Simulation summary

| Compound | Space group | System | Method | Remark | Result |
|---|---|---|---|---|---|
| formation of F* and P* from PF* on the Si-terminated IrSi(011) slab (bulk lattice parameters b < a < c) | - | - | rev-vdW-DF2 | this method missed its lab check | ETS − EIS, with the adsorbed reactant as initial state 0.17 eV |
| Mo3NPd2 | P4132 | r2SCAN-optimized geometry | LAK + Boltzmann transport with a constant mean free path | not checked against measurements | transverse orbital magnetoresistance ratio averaged over three axes for field times mean free path of 100 T nm 3.8 %; transverse orbital magnetoresistance ratio averaged over three axes for field times mean free path of 1000 T nm 95 %; longitudinal orbital magnetoresistance Δρ/ρ at Bℓ = 100 T nm, averaged over three axes 2.2 %; longitudinal orbital magnetoresistance Δρ/ρ at Bℓ = 1000 T nm, averaged over three axes 28 % |
| amorphous Ga-Zn oxide (Ga:Zn = 2:1) | - | Zn atom (neighbours O at 1.93, 1.95 and 2.04 Å; H at 1.92 Å; nearest metal Zn at 2.95 Å; 1.92 Å from the defect) at an O vacancy holding one H (charge 0; as H on metal; the missing O was bonded to 2 Ga and 1 Zn; nearest metals Zn at 1.9 Å, Ga at 2.0 Å, Ga at 2.5 Å, Ga at 2.7 Å and Ga at 3.2 Å) | HSE06 on r²SCAN geometries | not checked against measurements; a learned potential made the glass; the isotropic part lacks core polarization; this form is never the stable one in HSE06 | ⁶⁷Zn Fermi contact coupling constant 20.6 MHz; principal ⁶⁷Zn HFCC (smallest in magnitude) 18.4 MHz; intermediate-magnitude principal value of the ⁶⁷Zn hyperfine tensor 18.9 MHz; largest-magnitude principal component of the zinc-67 hyperfine interaction 24.4 MHz |
| N on O's site in amorphous InGaZnO4 (cooled at 270 K/ps) | - | at an O site originally bonded to Zn at 1.87 Å, Zn at 1.98 Å, In at 2.08 Å, In at 2.22 Å | hybrid DFT (HSE06) | a learned potential made the glass; not checked against measurements, and a related check on crystals missed; a single hole may be bound too weakly; one site in one model; includes a lasting rearrangement of the glass | (+/0) level's depth below the conduction band minimum 0.39 eV; (+/0) level relative to the valence band maximum 1.93 eV |
| indium gallium oxide (amorphous, 1 In per 2 Ga) | - | O atom (bonded to 1 In and 2 Ga; 3.21 Å from the defect) at an O vacancy (charge +2; the missing O was bonded to 1 In and 2 Ga; nearest metals Ga at 1.8 Å, Ga at 2.2 Å, In at 2.7 Å, Ga at 3.5 Å and Ga at 3.5 Å) | HSE06 on r²SCAN geometries | such values missed their lab check; a learned potential made the glass; includes a lasting rearrangement of the glass | ¹⁷O quadrupolar coupling constant C_Q 6.52 MHz |
| H-covered Ge(001)-2×1 | - | reaction BCl3(g) + H* → BCl2* + HCl(g) (exchange with a surface group; the two bonds swap partners) at a surface Ge atom, 2.56 nm² cell | ωB97M-V//r²SCAN+rVV10 | not checked against measurements | activation energy from the adsorbed state 1.55 eV; transition-state energy relative to the separated reactants 1.30 eV; reverse reaction barrier relative to the adsorbed product state 1.04 eV; overall reaction barrier, maximum energy rise from any state to a subsequent state, including product desorption 1.55 eV |
| pristine amorphous Al2O3 | - | reaction [C4H12NSi]* + Hf(NMe2)4 → NMe2* + [C4H12NSi]Hf(NMe2)3* (Hf(NMe2)4 = tetrakis(dimethylamido)hafnium) at a full inhibitor layer of (dimethylamino)trimethylsilane (bound by SiMe3(NMe2) → SiC4H12N* + CH3*; 0.9 per nm²), 1.11 nm² supercell, gas pressure 10 Pa | transition-state theory on r²SCAN+rVV10 | not checked against measurements; a higher saddle may lie on the way; an unconfirmed saddle; one patch of a glass that a learned potential made; with estimated vibrations | Arrhenius activation energy referenced to the adsorbed state at 250 °C 1.14 eV; log10 of the forward prefactor in s⁻¹ at 250 °C, with the adsorbed state as the initial state 10.7; log10 of the forward rate constant from the adsorbed state (s⁻¹) at 250 °C -0.2; log10(k_−1/s⁻¹) for the reverse step at 250 °C 3.0; log10(forward TOF / s⁻¹) at 250 °C, without the back reaction -5.8 |
| surface reaction W(cyclo[CCHCHCHCH])_ads → W_ads + cyclo[CCHCHCHCH]_ads on W(110) | - | - | RPBE//rev-vdW-DF2 | no saddle, and the path may rise further | barrier along the proposed path, relative to the adsorbed reactant 0.46 eV |
| β-N4Si3 | P63/m | substitutional zinc impurity at the silicon site (Zn_Si), net spin moment: 2 μB for charge 0, 1 μB for charge -1 | r²SCAN + one-dimensional multiphonon theory with HSE06 coupling | from an extrapolated curve; near or past the s-wave limit, so it only shows fast capture; such values missed their lab check badly, and real capture can be far faster | direct multiphonon hole capture cross-section at 300 K, charge state -1 6.2e-13 cm² |
| Rh | Fm-3m | step running along the [011] direction on the (100) facet, obtained from the unreconstructed stepped (11 -1 1) surface with single-layer steps and 14.7 Å terraces | r²SCAN+rVV10 on rescaled PBEsol geometries | this method missed its lab check | step energy per repeat unit along the edge 222 meV; E_step per unit length 82.6 meV/Å |
| gas-phase reaction CH3NCNCH3 → CH3NCN + CH3 | - | - | CCSD(T)//PBE0-D3(BJ) | - | ΔH_298K of reaction 284.6 kJ/mol |
| amorphous In-Ga-Zn oxide (In:Ga:Zn = 2:3:1) | - | O atom (bonded to 2 In and 1 Ga; 2.26 Å from the defect) at an O vacancy (charge +2; the missing O was bonded to 2 In, 1 Ga and 1 Zn; nearest metals Ga at 1.7 Å, Zn at 2.1 Å, In at 2.4 Å, In at 2.5 Å and In at 3.5 Å) | DFT (r2SCAN) | such values missed their lab check; a learned potential made the glass; includes a lasting rearrangement of the glass | ¹⁷O quadrupolar coupling constant C_Q 5.79 MHz; electric field gradient asymmetry parameter 0.27 |